We ran GGA-PBEsol on the (001) surface of NiAl5 (P2/m) (19.7 Å film) (remark: doubtful: the cells may differ in a second way, such as a distortion that only some of them made, so their differences needn't come from the stated change) and found that its work function is 4.14 eV.

When Os₂P₂NCl(010) (Pc, #7) (slab thickness = 11.2 Å) is calculated with GGA-PBE, the work function is 5.04 eV.